Simulation summary

When the band of the bend of CH bonded to two C and Ru (mixed with the Si-O stretch of OH bonded to Ru and Si; the 5th highest in wavenumber of 5 such; 7 modes per cell) at the reacting site after the step O-H* + RuCp2 → O-Ru(C5H5)* + CpH on low-cristobalite SiO₂(101) (single-silanol coverage: 4.9 nm⁻²) (A_cell = 1.6 nm²) is calculated with r²SCAN+rVV10 (remark: the product may have lower forms), the band composition (share of the assigned motion) is 69 %.